compound  space group  theory  theoretical direct band gap [eV]
orthorhombic Li$_2$MgPdO$_3$  Pmmn  r2SCAN meta-GGA  2.23